With hybrid DFT (HSE06), we obtain for Ba₂BiBr in R-3m (-3% (0001) biaxial strain) a strain perpendicular to the (0001) plane of 3.294 %.
Calculations on LiZn₂ScO₄ in Ama2 with DFT (r2SCAN) (remark: doubtful) yield a reciprocal of the direction-averaged inverse hole effective mass of 3.695 m_0.